formula	symmetry	system	theory	remark	surface formation energy [J/m²]	experiment
LaCoC2	Amm2	(010)-oriented surface, 11.3 Å thick layer	r2SCAN+rVV10	-	2.04	-
CsCuF3	I4/mcm	(100)-oriented surface, 12.9 Å thick layer	DFT (PBEsol)	-	0.23	-
LaNiAu2	Cmcm	(001)-oriented surface, 15.0 Å thick layer	DFT (PBEsol)	-	1.36	-
Pd4NiAl5	P4/mmm	(110)-oriented surface, 6.3 Å thick layer	BEEF-vdW	doubtful: it includes the strain energy of another functional's geometry	1.34	-
Ti8AlSb2	C2/m	(001)-oriented surface, 12.7 Å thick layer	DFT (r2SCAN)	doubtful: it includes the strain energy of another functional's geometry	1.42	-
CaYAuGe	F-43m	(110)-oriented surface, 5.0 Å thick layer	DFT (r2SCAN)	-	0.76	-
A15 Mo	-	(001)-oriented surface, 3.1 Å thick layer	hybrid DFT (HSE06)	doubtful: it includes the strain energy of another functional's geometry	3.10	Mo (Im-3m): mean surface energy = 1.96 J/m² (at melting point)
Sn2HgBi2	P-1	(001)-oriented surface, 23.0 Å thick layer	MACE-MPA-0 (machine-learned potential)	-	0.33	-
Zr2PtSi2	P4/mbm	(100)-oriented surface, 12.7 Å thick layer	DFT (r2SCAN)	-	1.97	-
Li2O	P42/mnm	(001)-oriented surface, 9.2 Å thick layer	DFT (PBEsol)	-	1.22	-
BaSr2Cu	R-3m	(11-20)-oriented surface, 8.7 Å thick layer	MS1	doubtful: it includes the strain energy of another functional's geometry	0.44	-
Sc3Rh	Pnma	(010)-oriented surface, 4.2 Å thick layer	vdW-DF2	doubtful: it includes the strain energy of another functional's geometry	1.28	-
Ta3MoGa2C2	P3m1	(11-20)-oriented surface, 7.7 Å thick layer	DFT (r2SCAN)	-	2.64	-
VSnO4	I41md	(110)-oriented surface, 4.6 Å thick layer	DFT (r2SCAN)	-	1.13	-
TiMo8	I4/mmm	(100) surface, 9.4 Å film	DFT (PBEsol)	-	3.76	-
Au2Sn	I4/mmm	(001) surface, 12.7 Å film	PET-OMAD-S (machine-learned potential)	-	1.07	-
LiTaO3	Cmcm	(010)-oriented surface, 7.5 Å thick layer	SCAN	doubtful: it includes the strain energy of another functional's geometry	3.34	-
Zr5In	Cmmm	(010) surface, 6.8 Å film	DFT (PBEsol)	-	1.85	-
Ta2AlC MAX phase	P63/mmc	(10-10) surface, 5.3 Å film	DFT (r2SCAN)	-	2.85	-
L12 ScRh3	-	(111)-oriented surface, 9.0 Å thick layer	DFT (r2SCAN)	-	1.98	-
Heusler NbCo2Ga	-	(110)-oriented surface, 8.3 Å thick layer	DFT (r2SCAN)	doubtful	2.48	-
Ti13Ni2	P-1	(110) surface, 8.3 Å film	EAM (force field)	-	1.51	-
ScZrSnC	P63mc	(10-10)-oriented surface, 11.6 Å thick layer	PET-OMat-S (machine-learned potential)	-	1.68	-
Ru2Si	C2/m	(001)-oriented surface, 16.2 Å thick layer	DFT (PBEsol)	-	2.82	-